Q: What does r2SCAN meta-GGA give for Nb10C7 (C2/m)?
A: The energy of formation is -0.61 eV/atom.

Q: What does r2SCAN+rVV10 give for Ga8BiSb7 (F-43m, No. 216) (remark: without spin-orbit coupling)?
A: The theoretical band gap is 0.18 eV.

Q: What does r2SCANh give for MgMo2O4 (Fd-3m, No. 227)?
A: The energy of formation is -2.13 eV/atom.

Task: estimate the r2SCAN meta-GGA result for wolframite-type scandium tantalate.
Answer: mean voltage with Li down to 0.05 V 0.80 V, capacity for Li down to 0.05 V 462 mAh/g and change of volume with Li down to 0.05 V 53 %

Q: What does r2SCAN meta-GGA give for Ba2CaI6 (P21/c)?
A: The net moment is 0.00 μB/atom.

Task: estimate the r2SCAN meta-GGA result for Rb2Sr3I8 (R-3m, No. 166).
Answer: shear modulus 4 GPa and Young's modulus 10 GPa

Q: What does AFQMC on cohesion (against r2SCAN+rVV10) give for RbLiCl2 (Cmcm)?
A: The correction by AFQMC to the cohesive energy is -0.01 eV per atom.

Q: What does DD-r2SCANH with spin-orbit coupling give for Mg6GeO8 (Fm-3m, No. 225)?
A: The excess of the least direct gap over the band gap by DD-r2SCANH is 0.00 eV.

Task: estimate the r2SCAN+rVV10 result for NaGaSe2 (I4/mcm, No. 140).
Answer: net moment 0.00 μB/atom

Task: estimate the r2SCAN meta-GGA result for a (201)-oriented cobalt tellurite surface (Pbca, No. 61).
Answer: surface energy 0.48 J/m2

Task: estimate the G₀W₀@HSE06 with spin-orbit coupling result for RbTl2Bi (Fm-3m, No. 225).
Answer: margin of the class by G0W0 0.74 eV

Task: estimate the r2SCAN+rVV10 result for a (110)-oriented thallium(III) sulfide surface (Cmc2_1, No. 36).
Answer: surface energy 0.32 J/m2